formula; space group; case; theory; result
ScPdAuZn; F-43m; Pd_Zn⁰, periodic cell with 32 atoms; r²SCAN+SOC; density of states within about 0.4 eV of the Fermi level 0.461 states/eV per atom
Ti₂Ir₂CoCuAl₂; P-4m2; V_Cu⁰, periodic cell with 32 atoms; r²SCAN; "mean outward shift of the defect site's first shell of neighbours -0.061 Å; largest shift of a host atom 0.090 Å"